Calculations on the reaction MoI4* + SiCl3* → MoI3* + SiCl3I* on Si-terminated hexagonal MoSi2(10-11) with r2SCAN+rVV10//rev-vdW-DF2 (remark: the same calculation in rev-vdW-DF2 missed its lab check; the surface itself rearranges; close to its periodic image, so may depend on the cell's size; only an estimate, as no saddle converged; further bonds break past the saddle) yield an activation barrier from the separately adsorbed reactants of 0.64 eV. Calculations on atomic F adsorbed on bare Si0.5Ge0.5(100), with buckled dimers (p(2×2)) (coverage 0.82 per nm²) with r2SCAN+rVV10 (remark: one random arrangement of the alloy) yield a deformation energy of the surface of 0.62 eV, an interaction energy of the deformed adsorbate and surface of -6.11 eV, a nonlocal dispersion term of the adsorption energy of -0.04 eV, a zero-point energy change on adsorption of 0.06 eV and a highest harmonic wavenumber of the adsorbate of 838 cm-1.